Simulation summary

Q: What does transition-state theory on HSE06-D3(BJ)//r2SCAN+rVV10 give for MoOF4 adsorbed on a full inhibitor layer of (dimethylamino)trimethylsilane (bound by SiMe3(NMe2) + H* → SiC3H9* + C2H7N; 2.8 per nm²), less one molecule per cell, on amorphous SiO2 with 4.1 OH per nm² (1.45 nm² cell) (remark: not checked against measurements; one patch of a glass that a learned potential made; the slab has a lower form; with estimated vibrations)?
A: The Arrhenius activation energy E$_a$,des for desorption of the intact molecule, T = 400 °C is 0.76 eV, the log10 of the first-order rate constant for molecular desorption in s⁻¹ at 250 °C is 9.8, the log10 of the first-order rate constant for molecular desorption in s⁻¹ at 400 °C is 11.4 and the log10 of the first-order rate constant for molecular desorption in s⁻¹ at 550 °C is 12.4.

Q: What does RPBE-D3//r2SCAN+rVV10 give for TaCl$_5$ adsorbed on fluorinated monoclinic HfO$_2$(001) with 7.6 bridging F per nm² (associative (non-dissociative) adsorption at 0.95 nm⁻²) (remark: not checked against measurements; one of several forms of this termination; the surface is metastable, as it has a lower form)?
A: The energy of adsorption, negative when adsorption is favorable is -1.07 eV.

Q: What does ωB97M-V//ωB97X-D3(BJ) give for the product complex for the gas-phase abstraction reaction MoO$_2$Cl$_2$ + SiCl$_3$ → MoO$_2$Cl + SiCl$_4$ (S = 1/2) (remark: not checked against measurements)?
A: The 298 K enthalpy referenced to the isolated reactants is -93.8 kJ/mol.

Task: estimate the HSE06 on r2SCAN geometries result for a Zn atom (bonded to 5 O; 3.70 Å from the defect) at an O vacancy holding one H (charge -1; as H on metal; the missing O was bonded to 2 In and 1 Ga; nearest metals Ga at 1.5 Å, In at 1.7 Å, In at 2.3 Å, Ga at 3.8 Å and In at 3.9 Å) in amorphous In-Ga-Zn-O (In:Ga:Zn = 2:1:1) (remark: such values missed their lab check; a learned potential made the glass; metals trap two of the electrons, and in HSE06 such forms are almost never as stable as charge +1).
Answer: ⁶⁷Zn NMR quadrupolar coupling parameter C_Q -11.0 MHz

Q: What does ωB97M-V//ωB97X-D3(BJ) give for the gas-phase ion-pair formation e⁻ + ZrCpMe2 → ZrMe2⁺ + Cp⁻ + e⁻ (remark: not checked against measurements)?
A: The thermodynamic energy threshold E$_{thr}$ at 0 K is 8.96 eV.

Task: estimate the r2SCAN+rVV10//rev-vdW-DF2 result for the reaction Ru(tmm)(CO)3* → Ru(CH2C(CH)CH2)(CO)3* + H* on Al-terminated RuAl(100) (tmm: trimethylenemethane) (remark: this method puts whole depositions too far uphill).
Answer: reaction energy at infinite separation of the adsorbed species -1.12 eV

Q: What does optB88-vdW//rev-vdW-DF2 give for splitting of CHCHCHC* into CHCHC* and CH* on the (0001) face of ruthenium with preadsorbed oxygen at 11.8 × 10¹⁴ cm⁻² (1.02 nm² of surface per periodic cell) (remark: the same calculation in rev-vdW-DF2 missed its lab check on clean surfaces' barriers)?
A: The E$_a$ from the adsorbed reactant is 1.07 eV and the ΔΔE_TS (covered − clean, each vs. gas phase) is 2.57 eV.

Q: What does r2SCAN+rVV10//rev-vdW-DF2 give for CH$_3$CH$_2$NHCH$_3$ on Rh(111) (remark: the same calculation in rev-vdW-DF2 missed its lab check on binding energies; the slab's lower magnetic state isn't used)?
A: The adsorption free energy in the harmonic approximation at 200 °C and 10 Pa is -0.33 eV, the adsorption free energy in the harmonic approximation at 300 °C and 10 Pa is -0.07 eV and the adsorption free energy in the harmonic approximation at 400 °C and 10 Pa is 0.19 eV.

Task: estimate the r2SCAN with HSE06 band edges result for Na replacing Ga in cubic GaP.
Answer: highest stable charge state 0.00 e and lower limit of the stable charge states -2 e

Q: What does HSE06 on r2SCAN geometries give for an O atom (bonded to 2 In and 1 Ga at 1.90 to 2.14 Å) in amorphous In-Ga-Zn-O (In:Ga:Zn = 1:3:2) (quenched sample no. 2, free of defects) (remark: such values missed their lab check; a learned potential made the glass)?
A: The oxygen-17 quadrupolar coupling C_Q is 6.10 MHz.

Task: estimate the optB88-vdW//rev-vdW-DF2 result for the reaction AlH3Cl* → AlH3* + Cl* on Al/Ni-terminated NiAl(110) (remark: this method puts whole depositions too far uphill).
Answer: reaction energy at infinite separation of the adsorbed species 0.55 eV

Q: What does RPA@PBEsol//r2SCAN+rVV10 give for TiCl$_4$ on an otherwise clean Mo(110) surface (associative (non-dissociative) adsorption at 0.89 nm⁻²) (remark: not checked against measurements; partly dissociated, with a bond stretched by over 18%; at best metastable, as a reacted form is lower in r2SCAN+rVV10)?
A: The energy of adsorption, negative when adsorption is favorable is -3.86 eV.

Task: estimate the r2SCAN molecular dynamics result for one impact of a neutral 8 eV He atom on adsorbate-free W(100) (projectile launched perpendicular to the surface, aimed to miss one top-layer tungsten atom by 1.46 Å and another by 1.59 Å, 0 K target, depths taken from the highest host atom, negative above it) (remark: one trajectory, not a mean).
Answer: distance from the impinging particle to its closest neighbor after 24.5 fs of simulation time 1.49 Å, distance from the impinging particle to its closest neighbor after 28 fs of simulation time 1.60 Å, distance from the impinging particle to its closest neighbor after 37.1 fs of simulation time 1.82 Å, distance from the impinging particle to its closest neighbor after 44.4 fs of simulation time 2.28 Å, distance from the impinging particle to its closest neighbor after 47.9 fs of simulation time 2.74 Å and distance from the impinging particle to its closest neighbor after 54.9 fs of simulation time 3.83 Å

Q: What does transition-state theory with Eckart tunneling on ωB97M-V//ωB97X-D3(BJ) give for the gas-phase reaction Al(CH3)3 + Si(NH2)(OSiH3)3 → Al(CH3)2(NH2) + Si(CH3)(OSiH3)3 (second reactant: a molecular model of an amino group on oxide; surface modeled: silicon oxynitride) (remark: not checked against measurements)?
A: The log10 of the high-pressure-limit rate constant (cm³ molecule⁻¹ s⁻¹) at 100 °C is -21.7, the log10 of the high-pressure-limit rate constant (cm³ molecule⁻¹ s⁻¹) at 200 °C is -20.8, the log10 of the high-pressure-limit rate constant (cm³ molecule⁻¹ s⁻¹) at 300 °C is -20.1 and the log10 of the high-pressure-limit rate constant (cm³ molecule⁻¹ s⁻¹) at 400 °C is -19.7.

Q: What does PBEsol on HSE06 geometries give for the model's 42 O atoms bonded to four In in the amorphous In2O3 in a stack of a-HfO$_2$ on a-In$_2$O$_3$ (remark: atoms' shifts narrowly missed their lab check; one small model of the interface)?
A: The mean initial-state O 1s binding energy shift relative to the average in the amorphous In$_2$O$_3$ interior is 0.05 eV, the lowest value of the initial-state O 1s core-level shift (CLS) with the mean line inside the a-In$_2$O$_3$ layer taken as zero is -0.56 eV and the O 1s ΔBE_max (initial state, vs. a-In$_2$O$_3$ interior mean) is 0.55 eV.

Task: estimate the harmonic transition-state theory on optB88-vdW//rev-vdW-DF2 result for acetylacetone dissociation (Hacac* → acac* + H*) on Ir(111) (Hacac: acetylacetone (enol), acac: acetylacetonate) (remark: the same calculation in rev-vdW-DF2 missed its lab check on barriers).
Answer: log10(k$_f$/s⁻¹) at 200 °C 8.9, log10(k$_f$/s⁻¹) at 300 °C 9.6, log10(k$_f$/s⁻¹) at 400 °C 10.1, base-10 logarithm of the per-site reverse rate constant in s⁻¹ at 300 °C and unit coverages 7.4 and log10 of the probability of reaction per surface impingement from the gas at 300 °C 0.0

Task: estimate the ωB97X-D3(BJ) result for gaseous CoMe(CO)2 (name: dicarbonyl(methyl)cobalt).
Answer: shortest centre–ligand Co–C bond distance 1.880 Å, maximum centre-to-ligand Co–C distance 1.993 Å, smallest carbon–cobalt–carbon angle 101 degrees and largest C–Co–C bond angle 147 degrees

Task: estimate the PBEsol result for rutile-type TiO$_2$ with 1 In and 1 Ta substituted on the Ti sublattice per 8-formula-unit cell (most stable ordering identified (P1), optimized at zero stress, undistorted rutile axes labeled so that a ≤ b) (remark: the same calculation in r2SCAN+rVV10 missed its lab check; functionals give different space groups; the cell is polar, so this may be a frozen ferroelectric's response; undoped rutile TiO2 comes out much too soft).
Answer: frequency of the soft mode polarized along a 51 cm^-1, wavenumber of the soft transverse optical phonon polarised along b 56 cm^-1, frequency of the soft mode polarized along c 86 cm^-1, soft-mode fraction of the ionic dielectric constant along a 0.23, fractional soft-mode contribution to ε$_{ion}$ along b 0.31 and soft-mode fraction of the ionic dielectric constant along c 0.44

Task: estimate the r2SCAN result for a Ga atom (neighbours O at 1.81, 1.85, 1.86 and 1.87 Å; nearest metal Zn at 2.75 Å; 4.11 Å from the defect) at an O vacancy (charge +1; the missing O was bonded to 1 Ga and 3 Zn; nearest metals Ga at 1.6 Å, Zn at 2.0 Å, Zn at 2.2 Å, Zn at 2.3 Å and Zn at 3.2 Å) in amorphous Ga-Zn-O with Ga:Zn = 1:2 (remark: not checked against measurements; a learned potential made the glass; this method's Ga and In couplings were 30 to 70% too small in two measured radicals; the isotropic part lacks core polarization; this form is never the stable one in HSE06).
Answer: ⁶⁹Ga Fermi-contact hyperfine constant 48.1 MHz, principal hyperfine parameter A$_{ii}$(⁶⁹Ga), smallest by absolute value 45.9 MHz, intermediate-magnitude principal value of the ⁶⁹Ga hyperfine tensor 46.1 MHz and principal ⁶⁹Ga HFCC (largest in magnitude) 52.2 MHz

Q: What does r2SCAN+rVV10 give for Pd on free-standing pristine 1L 1H-MoS$_2$ under +4% biaxial strain (tensile) (adsorption geometry, 81-atom sheet under periodic boundary conditions)?
A: The HOMO energy relative to the vacuum level on the atom's side is -5.65 eV and the LUMO energy referenced to vacuum at the atom-bearing face is -4.84 eV.

Q: What does RPBE//rev-vdW-DF2 give for the reaction MoCp2* → Mo(Cp)* + (Cp)* on Si-terminated tetragonal MoSi2(112) (remark: the saddle is mainly another motion than the bond's breaking)?
A: The E$_a$ from the adsorbed reactant is 0.25 eV.

Task: estimate the r2SCAN+rVV10 result for the etch step (*Si)3Si• + CF3I(g) → (*Si)3SiI + CF3(g) (the dangling bond taking I from CF3I) on H-Si(111) surface with each top Si atom singly terminated (computational cell spanning 1.15 nm² in the surface plane) (remark: so low a frequency is only rough).
Answer: TS imag. freq. (lower limit) 182 cm^-1

Q: What does RPBE on rescaled rev-vdW-DF2 geometries give for a single Ge-for-Si substitution 0.6 Å under the mixed Co–Si termination of CoSi(100) (remark: the same calculation in rev-vdW-DF2 missed its lab check on pure metals; the clean slab may be magnetic)?
A: The substitution energy of Ge for Si relative to bulk Ge and bulk Si is 0.56 eV.

Task: estimate the HSE06 ΔSCF result for the mean line of the regular N atoms inside the Al0.25Ga0.75N in a stack of fully strained Al$_{0.25}$Ga$_{0.75}$N on (0001) GaN (remark: one small model of the interface; the alloy is an ordered stand-in; includes this model's interface dipole).
Answer: N 1s core-level binding energy with respect to the valence band maximum of GaN, calibrated against one experimental line 395.19 eV

Task: estimate the HSE06 on r2SCAN geometries result for an O atom (bonded to 3 In and 1 Zn at 1.90 to 2.32 Å) in amorphous In-Zn-O with In:Zn = 1:1 (quenched sample no. 4, free of defects) (remark: such values missed their lab check; a learned potential made the glass).
Answer: oxygen-17 quadrupolar coupling C_Q -2.81 MHz

Task: estimate the ωB97M-V//r2SCAN+rVV10 result for MoO2Cl2 adsorbed on a full inhibitor layer of methanesulfonic acid (bound by MeSO3H + OH* → CH3SO3* + H2O; 3.6 per nm²) on amorphous Al2O3 with 7.2 OH per nm² (1.11 nm² cell) (remark: not checked against measurements; one patch of a glass that a learned potential made; the slab has a lower form).
Answer: molecular E$_{ads}$, negative for exothermic adsorption -0.98 eV

Q: What does optB88-vdW//r2SCAN+rVV10 give for tricarbonyl(trimethylenemethane)ruthenium adsorbed on a full inhibitor layer of butanethiol (bound by BuSH → C4H9S* + ½ H2; 5.4 per nm²), less one molecule per cell, on bare Pt(111) (1.67 nm² cell) (remark: not checked against measurements)?
A: The molecular E$_{ads}$, negative for exothermic adsorption is -0.80 eV.

Q: What does rev-vdW-DF2 give for SiBrCH3* → SiCH3* + Br* on the Si-terminated TaSi2(10-12) surface (remark: not checked against measurements)?
A: The reaction energy at infinite separation of the adsorbed species is -0.78 eV.

Q: What does PBE0-D3(BJ)//ωB97X-D3(BJ) give for the gas-phase dissociative electron attachment e⁻ + n-C5H12 → nPr + C2H5⁻ (parent molecule: pentane) (remark: not checked against measurements)?
A: The thermodynamic energy threshold E$_{thr}$ at 0 K is 3.96 eV.

Task: estimate the rev-vdW-DF2 result for Ge on S's site in free-standing monolayer GeS (puckered) (remark: the same atoms are lower as another defect; not checked against measurements).
Answer: formation energy when neutral (from diamond-structure Ge and α-S) 2.29 eV, neutral-state formation energy at the Ge-rich chemical potential limit 1.83 eV and neutral-state formation energy at the S-rich chemical potential limit 2.75 eV

Task: estimate the HSE06 ΔSCF result for a Ge atom (bonded to 1 H at 1.53 Å and 3 Ge at 2.40 to 2.43 Å; 2.3 Å into the Ge from the interface) in a stack of GeO$_2$ film on the Ge(001) substrate in model 2 (remark: atoms' shifts narrowly missed their lab check; one small model of the interface).
Answer: germanium 2p binding energy minus its average over the interior of the Ge layer -0.14 eV

Task: estimate the r2SCAN with half a core hole result for an O atom (neighbours Ga at 1.92 Å (which has 4 O), Ga at 1.96 Å (5 O), Zn at 1.99 Å (4 O), In at 2.27 Å (6 O)) in amorphous In-Ga-Zn-O (In:Ga:Zn = 4:1:1) (defect-free, melt-quenched sample 4, broadened by 1 eV, energy scale aligned to the experimental peak of ZnO) (remark: such values missed their lab check; a learned potential made the glass).
Answer: O K-edge XANES onset energy at σ = 0.25 Mb 532.81 eV, O K-edge XAS centroid (528–548 eV) 539.00 eV and O K-edge XAS peak position (only peak) 537.7 eV